Simulation summary

With r2SCAN meta-GGA, we obtain for Ni₃Mg₂Si Laves phase (0001) (half a plane of Si termination above Mg) a surface energy of 1.94 J/m².
With r2SCAN meta-GGA, we obtain for Zr₂₃S₃₂ (010) (space group P1) (ZrS₂ (out of Zr₅S₈) termination above Zr₆S₇ (out of Zr₆S₈) and S) a work function of 3.79 eV.
With r²SCAN+rVV10 with HSE06 band edges, we obtain for Zr on Y's site in BaYAgTe3 (space group Cmcm) (remark: further charges may be stable) an emission width at 300 K (hole capture at charge 0) of 0.25 eV.
Calculations on a neutral vacant Ag site in Ag₂BaTe₂ (space group Pnma) (site 4c at 0.06 0.25 0.55, Ag-rich) with r²SCAN+rVV10 yield a unrelaxed formation energy of 0.45 eV.
Calculations on a dilute Ga impurity in β-ZrSi with r2SCAN meta-GGA (remark: it replaces Si; with a chemical potential of -1.24 eV for the replaced atom) yield a heat of solution from its element of -1.00 eV.
Calculations on Td-MoTe₂ (001) (Te termination above Te and Mo) with r²SCAN+rVV10 yield a mean surface energy of 0.18 J/m², a cleavage energy of 22.7 meV/Å² and a mean tensile surface stress averaged over directions of 0.3 N/m.
With r2SCAN meta-GGA, we obtain for a self-trapped hole (STH) in Ti₄Ba₂O₉F₂ (space group C2/m) a trapping energy of 0.68 eV, a level above valence band of 2.35 eV and a distortion energy of 1.67 eV.
Calculations on Cl substituting for Se in Ag₂PSe₃ (space group P2₁2₁2₁) (site 4a at 0.24 0.2 0.79, in the growth that favours it most) with r²SCAN with HSE06 band edges (remark: further charges may be stable) yield a formation energy with Fermi level at valence band top (charge +1) of 0.31 eV and a formation energy with Fermi level at valence band top (charge -1) of 1.75 eV.
With PBE0, we obtain for W substituting for Hf in ferroelectric orthorhombic HfO₂ a transition level above valence band (+2/+1) of 3.38 eV, a transition level above valence band (+1/0) of 3.82 eV, a transition level above valence band (0/-1) of 5.25 eV and a transition level above valence band (-1/-3) of 5.57 eV.
Calculations on the (0001) surface of Cs3W2Cl9 (space group P63/mmc) (ending in Cs over 3 Cl, from the bulk band edges) with HSE06 hybrid DFT yield an ionization potential of 5.26 eV.
With r2SCAN meta-GGA, we obtain for a neutral vacant Nb site in m-Nb₁₂O₂₉ (site 4i at 0.07 0 0.6, Nb-rich) a defect formation energy of 3.38 eV.
Calculations on CuBaO₂ (001) (space group Cmcm) (CuBaO2 termination above CuBaO2, pattern: 2 of 2 that end so) with r2SCAN meta-GGA yield a surface energy of 0.75 J/m².
Calculations on N on Se's site in Cu2CdGeSe2S2 (space group Fmm2) (in the growth that favours it most) with r²SCAN with HSE06 band edges yield a formation energy with Fermi level at valence band top (charge 0) of 3.18 eV and a formation energy with Fermi level at valence band top (charge -1) of 3.26 eV.
With r²SCAN with HSE06 band edges, we obtain for Li substituting for Mg in Sn₂MgO₅ (space group Cmcm) (in the growth that favours it most) (remark: further charges may be stable) a formation energy with Fermi level in mid gap of 1.45 eV.
With r²SCAN with HSE06 band edges, we obtain for La substituting for Ca in CaGeSiO₅ (space group C2/c) (in the growth that favours it most) a formation energy with Fermi level in mid gap of 0.15 eV.
With r2SCAN meta-GGA, we obtain for IrTbSi (100) (space group Pnma) (half a plane of Tb termination above Ir, Si, Si, Ir, 2 Tb and Ir) a surface energy of 1.66 J/m².
Calculations on a random mixed crystal of Zr₀.₅Ti₀.₅S₃ (space group P2₁/m) with r²SCAN+rVV10 yield a volume of 19.8 Å³ per atom.
With r²SCAN with HSE06 band edges, we obtain for Al on Mg's site in Mg2SiO4 (space group Fd-3m) (remark: further charges may be stable) a unpaired electrons (charge +1) of 0.00 and a unpaired electrons (charge 0) of 1.
With r²SCAN with HSE06 band edges, we obtain for Cu substituting for Mg in anti-bixbyite Mg₃P₂ (in the growth that favours it most) a formation energy with Fermi level in mid gap of 1.23 eV.
Calculations on Mo substituting for As in AuAsO₄ (space group C2/c) with r²SCAN with HSE06 band edges yield an emission width at 300 K (hole capture at charge 0) of 0.37 eV.
With HSE06 hybrid DFT, we obtain for C substituting for N in β-TaON a transition level above valence band (+3/+2) of 1.40 eV and a transition level below conduction band (+3/+2) of 1.75 eV.
With r²SCAN with HSE06 band edges, we obtain for a vacant Sr site in cubic perovskite SrSiO₃ (in the growth that favours it most) a formation energy with Fermi level in mid gap of 0.26 eV.
Calculations on O substituting for S in alpha-La₂S₃ (site 4c at 0.01 0.25 0.39, in the growth that favours it most) with r²SCAN+rVV10 with HSE06 band edges yield a formation energy with Fermi level in mid gap of 1.36 eV.
Calculations on O interstitial migration in Ge (diamond-cubic, neutral charge state) with CCSD(T) embedded in RPA+ (remark: At the highest saddle the closed shell isn't the lowest electronic state; HSE06's gap at that k-point is only 0.46 eV in one structure, and the RPA is unsure at small gaps; The program warned of gap_may_close; The program warned of embedding_orbital_count_uncertain and gap_may_close) yield a migration barrier (in all three dimensions) of 2.11 eV.